DFT results

| Formula | Symmetry | Method | Result |
|---|---|---|---|
| Ir1 N1 Sb1 Sr2 | P4/mmm, no. 123 | r²SCAN+rVV10 | nearest-neighbour bond length d(Ir–N) 1.85 Å; nearest-neighbour bond length d(Sr–N) 2.85 Å; nearest-neighbour bond length d(Sr–Sb) 3.40 Å |
| C24H40N2O12 | P-1, no. 2 | r²SCAN+rVV10 | nearest-neighbour bond length d(H–O) 0.97 Å; nearest-neighbour bond length d(H–N) 1.04 Å; nearest-neighbour bond length d(C–H) 1.08 Å; nearest-neighbour bond length d(C–O) 1.26 Å; first-neighbor distance r(C–C) 1.33 Å |
| Al1 Mg1 Zr3 | Cmcm, no. 63 | DFT (r2SCAN) | nearest-neighbour bond length d(Mg–Al) 2.82 Å; nearest-neighbour bond length d(Zr–Al) 2.85 Å; first-neighbor distance r(Zr–Zr) 2.91 Å |
| Cl6 Pu1 Sr1 Tl1 | P-31c, no. 163 | r²SCAN+U | nearest-neighbour bond length d(Pu–Cl) 2.74 Å; nearest-neighbour bond length d(Sr–Cl) 2.90 Å; nearest-neighbour bond length d(Tl–Cl) 3.23 Å |
| Zr4InC3 | P63/mmc | DFT (r2SCAN) | nearest-neighbour bond length d(Zr–C) 2.25 Å; nearest-neighbour bond length d(Zr–In) 3.18 Å |
| La5AgSn2 | I4/mmm | DFT (r2SCAN) | nearest-neighbour bond length d(La–Ag) 3.46 Å; first-neighbor distance r(La–La) 3.46 Å; nearest-neighbour bond length d(La–Sn) 3.46 Å |
| Ga1 Mg8 Sn2 | C2/m, no. 12 | DFT (r2SCAN) | nearest-neighbour bond length d(Mg–Ga) 2.81 Å; nearest-neighbour bond length d(Mg–Sn) 2.94 Å |
| Ac1 O6 Re1 Tl2 | C2/m, no. 12 | DFT (r2SCAN) | nearest-neighbour bond length d(Re–O) 1.87 Å; nearest-neighbour bond length d(Ac–O) 2.49 Å; nearest-neighbour bond length d(Tl–O) 2.80 Å |
| TaSe3 | Pmmn | r²SCAN+rVV10 | nearest-neighbour bond length d(Ta–Se) 2.58 Å |
| Ca3In | P63/mmc | DFT (r2SCAN) | nearest-neighbour bond length d(Ca–In) 3.45 Å |
| Ag2 O8 Pd3 | C2/m, no. 12 | DFT (r2SCAN) | nearest-neighbour bond length d(Pd–O) 1.97 Å; nearest-neighbour bond length d(Ag–O) 2.20 Å |
| Cu1 Mn1 O8 Se2 | C2/m, no. 12 | r²SCAN+U | nearest-neighbour bond length d(Se–O) 1.61 Å; nearest-neighbour bond length d(Cu–O) 1.99 Å; nearest-neighbour bond length d(Mn–O) 2.11 Å |
| Au2 Rb2 Se4 Zr1 | C222, no. 21 | r²SCAN+rVV10 | nearest-neighbour bond length d(Zr–Se) 2.56 Å; nearest-neighbour bond length d(Au–Se) 2.64 Å; nearest-neighbour bond length d(Rb–Se) 3.56 Å |
| BaCaSnCl6 | P-31c | r²SCAN+rVV10 | nearest-neighbour bond length d(Ca–Cl) 2.73 Å; nearest-neighbour bond length d(Sn–Cl) 2.83 Å; nearest-neighbour bond length d(Ba–Cl) 3.07 Å |
| Mg4SnN4 | P-1 | DFT (r2SCAN) | nearest-neighbour bond length d(Sn–N) 2.02 Å; nearest-neighbour bond length d(Mg–N) 2.05 Å |
| rubidium copper trichloride | C2/c, no. 15 | r²SCAN+U+rVV10 | nearest-neighbour bond length d(Cu–Cl) 2.30 Å; nearest-neighbour bond length d(Rb–Cl) 3.36 Å |